First-principles data

Within RS-DDH, BaCaF₄ (Cmcm) is found to have a theoretical band gap Eg of 10.77 eV.